First-principles data

orthorhombic Al₈P₇As (Pmm2, orthorhombic), -1% uniaxial strain parallel to [010] by MACE-MPA-0 (machine-learned potential) → V/N 21 Å³ per atom